DFT results

| Formula | Case | Theory | Remark | Result |
|---|---|---|---|---|
| non-crystalline In–Ga–Zn oxide with [In]:[Ga]:[Zn] = 4:1:1 | O atom (bonded to 1 In and 2 Zn at 1.92 to 2.04 Å), non-defective cell, melt-quench realization 3 | r²SCAN with semicore states | such values missed their lab check; a learned potential made the glass; the sign means little, as η is near 1 | C_Q(¹⁷O) -4.02 MHz |
| amorphous In-Ga-O with In:Ga = 1:1 | Ga atom (bonded to 5 O; 3.91 Å from the defect) at an O vacancy holding one H (charge +1; as H on metal; the missing O was bonded to 3 In; nearest metals In at 2.0 Å, In at 2.2 Å, In at 2.5 Å, Ga at 3.4 Å and In at 3.4 Å) | LAK on r²SCAN geometries | such values missed their lab check; a learned potential made the glass | ⁷¹Ga NMR quadrupolar coupling parameter C_Q 21.5 MHz |
| Ru vacancy in a stack of amorphous HfO2 between Ru(0001) electrodes | interface 1, electrode-side interfacial plane, coordination 1 Hf + 9 Ru, 10.5×10^13 cm^-2 | DFT-r2SCAN | one site in one model; not checked against measurements | formation energy at the electrode's Fermi level (against hcp Ru) 1.68 eV |
| Ir(111) surface with a 1/4 ML (2×2) oxygen overlayer in fcc hollow sites | surface Ir atom (bonded to 9 Ir, and to Si of the adsorbate; 1.2 Å below the adsorbate-free surface's top heavy atom) beside reacted Si2Cl6 (split into Cl2Si (on Ir and O), Cl3OSi (with O from the slab, on Ir) and Cl (on Ir)), adsorbate coverage of 0.98 per nm² | RPBE ΔSCF on r²SCAN+rVV10 geometries | its lab check passed, but had no case like this; other products may be lower | Ir 4f7/2 BE (vs. EF, one-point calibration to experiment) 60.61 eV; ΔBE(Ir 4f7/2) vs. the substrate peak -0.20 eV |
| P(ads) layer on the Mo/Si-terminated (110) facet of tetragonal MoSi2 | cell cross-section 1.25 nm^2 | rev-vdW-DF2 | - | φ (coverage 14.4 nm⁻²) 4.51 eV; mean net charge per adsorbate from Bader analysis, coverage 14.4 per nm² -0.29 e; φ (coverage 15.2 nm⁻²) 4.58 eV; mean net charge per adsorbate from Bader analysis, coverage 15.2 per nm² -0.26 e |
| otherwise clean Ge(001)-2×1 | reaction PH2* → PH* + H* (decomposition of an adsorbed fragment; the group's H moves to a surface Ge atom that is two bonds from its site, and its P atom bonds to a surface Ge atom that is two bonds from its site) at the two atoms of one dimer (Ge-PH2 and Ge-H), 2.56 nm² cell | r²SCAN+rVV10 | a bare dimer is flat rather than buckled in some state | ZPE correction to the barrier -0.11 eV; ZPE correction to the reaction energy -0.02 eV |
| CCHCHCHC* dissociation to CCHCHCC* + H* on the NiAl(110) surface exposing both Al and Ni | - | r²SCAN+rVV10//rev-vdW-DF2 | the same calculation in rev-vdW-DF2 missed its lab check; a much lower path may exist | intrinsic activation energy of the surface step, from the adsorbed reactant 2.03 eV |
| W (110), bare | reaction HfCp(NMe2)3 → C11H22HfN3* + H* (by C-H scission; HfCp(NMe2)3 = (cyclopentadienyl)tris(dimethylamido)hafnium) at a full inhibitor layer of trimethylamine (bound by NMe3 → C3H8N* + ½ H2; 3.4 per nm²), simulation cell cross-section 1.48 nm² | r²SCAN+rVV10 | not checked against measurements; a product has no bond to the surface, and might desorb; the inhibitors move aside, over an unknown barrier | reaction energy with the products still adsorbed, referenced to the separated reactants 0.59 eV |